Simulation summary

[r²SCAN] ordered Cs0.5K1.5AuBi (space group Pm): average distance d_avg from K to the 7 nearest atoms = 3.700 angstrom